Computed values

When the recoil ejection of SiHCl from the surface of Si(100)-(2×1), with one H on each dimer atom, then modified (added HCl: 2.5 per nm²) (kick along the outward normal to the group SiHCl as a whole, which has 2 Si-Si bonds to the surface and whose Si lies 3.12 Å below the highest atom, 1.18 nm² cell at 0 K, one trajectory after a recoil of 7.115 eV) is calculated with r²SCAN molecular dynamics, the potential energy change ΔV at 191.17 fs along the trajectory is 5.21 eV.
We ran r²SCAN-D4//ωB97X-D3(BJ) on gaseous YCp2H (name: bis(cyclopentadienyl)hydridoyttrium) (remark: not checked against measurements) and found that its vertical ionisation energy (VIE) is 7.97 eV, its IE_ad (rearranged cation structure) is 6.80 eV, its adiabatic electron affinity is 0.44 eV and its vertical electron detachment energy of the anion is 0.51 eV.
We ran PBEsol on HSE06 geometries on the complex formed by aluminum-site lithium and nitrogen-site carbon in w-aluminum nitride (charge 0, spin 1/2, about Cs symmetry, nucleus: Al with 4 N at 1.86 to 2.04 Å, 3.21 Å from the atom with the most spin, mean of 2 alike) (remark: this charge is never the stable one; the isotropic part lacks core polarization) and found that its ²⁷Al Fermi contact coupling A_iso is 30.3 MHz and its ²⁷Al anisotropic hyperfine constant b (A∥ = a + 2b) is 3.46 MHz.
When a Si atom (in SiH3; bonded to 3 H, and to 2 O of the surface) of the adsorbed product of the step O-H* + SiH3(NSi2H6) → O-SiH3* + disilazane on hydroxylated monoclinic HfO2(-111), with 2.3 terminal OH and 2.3 bridging OH per nm² (coverage 0.76 per nm²) is calculated with HSE06 ΔSCF on r²SCAN+rVV10 geometries (remark: its lab check passed, but had no case like this; the product may have lower forms), the Si 2p3/2 binding energy (referenced to the vacuum level of the adsorbate-free surface, calibrated to one measured line) is 106.31 eV.
We ran r2SCAN on monoclinic (P21/c) Hf0.75Zr0.25O2 with Mg on 3.12% of the cation sites and compensating vacancies on 1.56% of the O sites (stress-free, one quasi-random Hf23Zr8MgO63 cell) (remark: not checked against measurements) and found that its energy relative to the polar orthorhombic Pca2_1 phase is -57.2 meV per formula unit.
We ran r²SCAN+rVV10 with HSE06 band edges + a hydrogenic model with r²SCAN's band mass on Sc on Mo's site in 3R-MoS2 in R3m (remark: less sure for a partly filled d or f shell; this method missed its lab check) and found that its trap level Et − Ev (0/-) is 0.08 eV and its trap depth Ec − Et (0/-) is 1.34 eV.
We ran r²SCAN-D4/SMD//B3LYP-D4 on the aqueous reaction Si(OH)3-NHSiH3 + F⁻ (Si–N cleavage, SiN_x cluster model) (4 further explicit waters, etchant at 1 mol/L, associative path) (remark: this method missed its lab check) and found that its Gibbs free energy of association of the separated reactants into the reactant complex at 25 °C is 2.3 kJ/mol, its ΔG_TS1 relative to the sum of the isolated reactants (Si–F bond making, T = 25 °C) is 34.2 kJ/mol, its free energy of intermediate 1 (adduct) at 25 °C with respect to the separated reactants is 22.2 kJ/mol, its ΔG of TS2 vs. separated reactants (H transfer, 25 °C) is 42.3 kJ/mol, its relative Gibbs energy of the adduct INT2 (25 °C, separated reactants as zero) is 37.7 kJ/mol and its free energy of adduct intermediate IM3 with respect to the isolated reactants at 25 °C is 26.2 kJ/mol.
We ran r2SCAN on an O atom (bonded to 2 In and 1 Ga; 3.17 Å from the defect) at an O vacancy holding one H (charge -1; as H on metal; the missing O was bonded to 2 In, 1 Ga and 1 Zn; nearest metals In at 1.8 Å, In at 2.2 Å, Ga at 2.4 Å, Zn at 2.8 Å and Zn at 3.4 Å) in amorphous indium gallium zinc oxide with an atomic ratio of In:Ga:Zn = 2:1:3 (remark: not checked against measurements; a learned potential made the glass; it may ionize in a larger cell; metals trap two of the electrons, and in HSE06 such forms are almost never as stable as charge +1; includes a lasting rearrangement of the glass; without the cell's charged background, about 0.2 eV higher per unit of positive charge; with the core hole its sign may differ) and found that its O 1s XPS binding energy shift (initial-state approximation) referenced to the mean of all O sites in the defect-free film is 0.06 eV and its O 1s binding energy shift in the initial-state approximation, relative to the same atom without the defect is 0.01 eV.
When interstitial C in rhombohedral LaAlO3 in R-3c (in the lowest form on its migration path) is calculated with r2SCAN (remark: rough, as the host's stress is far from linear; a rival form or path lies close; not checked against measurements), the lowest principal value of the elastic dipole tensor for q = -2, EF = E_VBM (positive = expansive) is 15.0 eV, the elastic dipole tensor, middle principal component, q = -2, EF at VBM, positive if the defect expands the lattice is 23.6 eV and the highest elastic dipole principal value for the defect with charge -2, Fermi level at the top of the valence band (expansion positive) is 32.8 eV.
When the reaction SiHI* → SiH* + I* on Si-terminated HfSi(210) (axes b < c < a) is calculated with harmonic transition-state theory on RPBE//rev-vdW-DF2, the log10 of the forward rate constant in s⁻¹ at 200 °C is 11.4, the log10 of the forward rate constant in s⁻¹ at 300 °C is 11.6, the log10 of the forward rate constant in s⁻¹ at 400 °C is 11.7 and the lg(k_rev/s⁻¹) at 300 °C, site-normalised, unit coverages is 10.6.
We ran PBEsol on Pca2₁ HfO2 with 6.25% Ti on the cation sites (clamped to the polar phase's (001) plane at 0% biaxial strain, in its own lowest orientation, one quasi-random Hf30Ti2O64 cell) (remark: not checked against measurements) and found that its computed band gap (counting any defect levels) is 3.00 eV.
When the complex formed by the oxygen vacancy and gallium-site zinc in β-gallium oxide (charge 0, spin 1/2, on the O site with 3 Ga at a mean 1.91 Å and the Ga site with 6 O at a mean 2.00 Å, about C1 symmetry, nucleus: Ga with 5 O at 1.91 to 1.98 Å, 3.51 Å from the atom with the most spin) is calculated with HSE06 (remark: this charge is never the stable one; the isotropic part lacks core polarization), the gallium-69 contact hyperfine constant is 81.3 MHz and the dipolar hyperfine coupling T(⁶⁹Ga) (A∥ = A_iso + 2T) is 6.92 MHz.
We ran PBEsol ΔSCF on r²SCAN+rVV10 geometries on a C atom (in C5MoO5; bonded to O and Mo; one of 5 alike) of reacted Mo(CO)6 (split into C5MoO5 (on Ge and Si) and CO (on Si)) on bare Si0.5Ge0.5(100), with buckled dimers (p(2×2)) (coverage 0.82 per nm²) (remark: its lab check passed, but had no case like this; one random arrangement of the alloy; other products may be lower; less sure, as electrons probably drifted into a level that the hole pulls down) and found that its C 1s binding energy (referenced to the vacuum level of the adsorbate-free surface, calibrated to one measured line) is 291.50 eV.
We ran spin-polarized r²SCAN+rVV10 on geometries relaxed without spin on a shorted capacitor of polar (Pca21) Hf0.5Zr0.5O2 (001) between Ti-ended TiN(111) electrodes (8 cation planes thick, ordered alloy, rock-salt TiN strained to fit the film, abrupt single-domain model, polarization counted from cubic fluorite, with Hf in place of all the outermost cations at its top interface, polarized away from the top interface) (remark: the same calculation in HSE06 missed its lab check; the film became distorted at an interface) and found that its electron barrier height for polarization directed away from the interface is 0.80 eV, its electron Schottky barrier height with polarization pointing toward the interface is 0.38 eV, its hole SBH at the interface on the tail side of the polarization vector is 3.78 eV and its EF − EV at the interface that the polarisation points towards is 4.20 eV.
We ran transition-state theory on HSE06-D3(BJ)//r²SCAN+rVV10 with a CCSD(T) cluster correction on the etch step (*O)3SiF + H(g) → (*O)2SiF• + *OH (H• breaking the Si-O back bond, from the O side) on (101) surface of α-cristobalite SiO2 with 4.9 fluorine atoms per square nanometer (1.63 nm² cell) (remark: this method missed its lab check on barriers; a lower path may exist; semilocal DFT tends to lower or remove radicals' barriers) and found that its log10 of the elementary-step rate per free surface site in s⁻¹ from the gas at p = 1 Torr and T = 25 °C is -29.4, its log10 of the elementary-step rate per free surface site in s⁻¹ from the gas at p = 1 Torr and T = 250 °C is -14.5 and its log10 of the elementary-step rate per free surface site in s⁻¹ from the gas at p = 1 Torr and T = 600 °C is -6.6.
When interstitial Na in RuSi in Pm-3m is calculated with RPBE on r²SCAN geometries (remark: not checked against measurements; it pushes an atom of Si off its site), the solution energy of Na relative to bulk Na is 7.19 eV.
When a Zn atom (bonded to 4 O; 3.22 Å from the defect) at an O vacancy (charge 0; the missing O was bonded to 3 Zn; nearest metals Zn at 1.5 Å, Zn at 1.7 Å, Zn at 1.7 Å, Zn at 2.9 Å and Zn at 3.2 Å) in non-crystalline In-Zn oxide of metal composition In:Zn = 1:2 is calculated with LAK on r²SCAN geometries (remark: such values missed their lab check; a learned potential made the glass), the ⁶⁷Zn NMR quadrupolar coupling parameter C_Q is 31.2 MHz.
When SiH3CH3 adsorbed on the CH3-precovered Si-terminated TaSi2(10-12) surface (7.9 CH3/nm²) (1.53 nm² cell) is calculated with rev-vdW-DF2 (remark: the surface itself rearranges; the layer rearranges into a lower form than its reference; an adsorbed state may be short-lived), the d_min(Si–Ta), adsorbate Si to surface Ta is 2.73 Å, the d_min(H–Ta), adsorbate H to surface Ta is 1.83 Å, the C-H bond length of the adsorbed species is 1.10 Å, the C-Si bond length of the adsorbed species is 1.91 Å and the r_max(Si–H), adsorbate-internal bonds is 1.87 Å.
When a Ga atom (with a share of the trapped electrons; neighbours O at 1.91, 1.95 and 2.05 Å; nearest metal Zn at 2.39 Å; 2.9 Å from the defect) at interstitial H (charge -1; as a hydroxyl; nearest metals Ga at 2.4 Å, Ga at 2.6 Å, Ga at 2.9 Å, Zn at 3.0 Å and Ga at 3.1 Å) in non-crystalline Ga-Zn oxide of metal composition Ga:Zn = 2:1 is calculated with LAK on r²SCAN geometries (remark: such values missed their lab check; a learned potential made the glass; metals trap two of the electrons), the ⁷¹Ga QCC (C_Q) is -29.8 MHz and the quadrupolar asymmetry parameter ηQ is 0.71.
We ran PBEsol + harmonic transition-state theory on rescaled r²SCAN geometries and vibrations on carbon hopping between interstitial positions in palladium silicide in P-62m, #189 (in the fastest direction, along [001], under 1 bar each of CH4 and H2, as if the solution stayed dilute and no compound formed) (remark: not checked against measurements; one saddle of the network is mostly a move of host atoms, with an assumed prefactor; one hop wasn't confirmed by a DFT saddle, so a barrier may be higher) and found that its log10 permeability in atoms/(m·s) at 100 °C is -37.7, its log10 permeability in atoms/(m·s) at 400 °C is -8.7 and its log10 permeability in atoms/(m·s) at 800 °C is 4.9.
When aluminum-site gold in luzonite-type Ga0.75Al0.25As (an ordered alloy) is calculated with DD-RSH-CAM, the free-to-bound emission linewidth at 300 K (electron capture in charge state -1) is 0.23 eV.
When vacancy-assisted cobalt migration in aluminum in Fm-3m, #225 (on Al's site, paired with a vacancy of Al) is calculated with PBEsol on r²SCAN geometries (remark: the same calculation in r2SCAN missed its lab check on differences between solutes), the intrinsic diffusion activation energy (equilibrium vacancies) is 2.10 eV and the activation energy of diffusion at a fixed vacancy concentration is 1.41 eV.
When an O atom (bonded to 3 Ga; 3.72 Å from the defect) at an O vacancy holding one H (charge +1; as H on metal; the missing O was bonded to 2 Ga and 1 Zn; nearest metals Zn at 1.9 Å, Ga at 2.0 Å, Ga at 3.1 Å, Zn at 3.3 Å and Zn at 3.5 Å) in amorphous Ga-Zn oxide (Ga:Zn = 1:1) is calculated with LAK on r²SCAN geometries (remark: such values missed their lab check; a learned potential made the glass), the NQCC C_Q for ¹⁷O is 4.21 MHz.
We ran r²SCAN+rVV10 on the reaction N-SiH(NH2)2* + NH3 → N-Si(NH2)3* + H2 (co-reactant's ligand exchange; following N-H* + SiH2Cl2 → N-SiH2Cl* + HCl and then N-SiH2Cl* + NH3 → N-SiH2(NH2)* + HCl and then N-SiH2(NH2)* + NH3 → N-SiH(NH2)2* + H2; the grafted Si is bonded to one NH of the surface) on β-Si3N4(0001) surface with 6.0 NH2/nm² and 6.0 NH/nm² (1.50 nm² cell) and found that its H···H distance at the TS (bond formation) is 1.90 Å, its TS bond length of the new Si-N bond is 1.86 Å, its TS bond length of the scissile N-H bond is 1.03 Å, its TS bond length of the scissile Si-H bond is 2.31 Å and its imaginary wavenumber of the transition state (lower limit) is 354 1/cm.
When the reaction Ni(dmap)2* → Ni(dmap)* + dmap* on Ni/Si-terminated NiSi(111) precovered with 2.6 N(CH3)2 per nm² (1.54 nm² cell, dmap: 1-dimethylamino-2-propoxide) is calculated with rev-vdW-DF2 (remark: this method missed its lab check on clean surfaces' barriers; the layer rearranges into a higher form than its reference, and a lower one may exist; any barrier to entering the layer is left out), the transition-state energy relative to the gas-phase reactant is -2.38 eV.
We ran optB86b-vdW on r²SCAN geometries on Zn migration by the vacancy mechanism in OsAl in Pm-3m (on Al's site, paired with a vacancy of Al) (remark: not checked against measurements; in the lowest pair an atom of Os has filled the Al vacancy and left its own site empty) and found that its impurity–vacancy binding energy (positive if attractive) is 0.24 eV.
When a C dangling bond with three Si neighbors and an added H atom near the polar 4H-SiC/SiO2 interface in model 4 (0.9 Å into the 4H-SiC from interface 2, the C face, (000-1), of 4H-SiC against SiO2) is calculated with HISS (remark: one site in one model; a lower structure may be missing; the same calculation in HSE06 missed its lab check), the binding energy Eb referenced to an isolated H atom, positive for a bound state, with the defect charge unchanged at 0 is 4.40 eV, the H binding energy EB w.r.t. the free atom in the p-type limit (EF at the VBM of 4H-SiC, positive means bound) is 4.40 eV, the energy released on binding a free H atom with the Fermi level in the middle of the 4H-SiC band gap is 4.40 eV and the Eb vs. free H atom (EF = Ec of 4H-SiC, > 0 if bound) is 2.84 eV.
When the gas-phase ligand exchange AlH(C2H5)2 + BH3 → AlH2(C2H5) + BH2CH2CH3 is calculated with PBE0-D3(BJ)//ωB97X-D3(BJ) (remark: not checked against measurements), the enthalpy of reaction at 298 K is -23.6 kJ/mol.
When the Ge–Si bond oxidation reaction between Ge(SiH3)2(OH)-SiH3 (cluster representation of SiGe) and the aqueous H2O2/NH3 system (3 further explicit waters, etchant at 1 mol/L, its parts already together, multistep oxidation) is calculated with ωB97M-V/C-PCM//B3LYP-D4 (remark: this method missed its lab check; the change with temperature is unreliable; ωB97M-V's barriers for Ge and SiGe are far above those from measured etch rates), the base-10 logarithm of the per-bond Eyring rate in s⁻¹ at 80 °C and a pre-associated etchant concentration of 1 mol L⁻¹ is 2.9.
We ran r2SCAN on an O atom (bonded to 1 In, 1 Ga and 2 Zn; 2.90 Å from the defect) at an O vacancy (charge +2; the missing O was bonded to 1 In, 2 Ga and 1 Zn; nearest metals In at 2.1 Å, Zn at 2.3 Å, Ga at 2.4 Å, Ga at 2.4 Å and In at 2.8 Å) in amorphous indium gallium zinc oxide with an atomic ratio of In:Ga:Zn = 1:3:2 (remark: such values missed their lab check; a learned potential made the glass) and found that its NQCC C_Q for ¹⁷O is -2.10 MHz and its quadrupolar asymmetry parameter ηQ is 0.75.
When the elementary step CH2C(O)CHCO* + * → CHC(O)CHCO* + H* on Rh(100) is calculated with rev-vdW-DF2 (remark: not checked against measurements), the reaction energy with each species adsorbed separately is 0.38 eV.
When an ordered monolayer of the alkyne C14H26 (R-C≡CH → RCC* + ½ H2, R = dodecyl) on unmodified gold (111) is calculated with r²SCAN+rVV10 on rev-vdW-DF2 geometries (remark: this kind of calculation missed its lab check; without the herringbone reconstruction), the optimal packing density among 3.92, 4.58 and 5.49 (lowest energy per molecule) is 3.92 molecules/nm².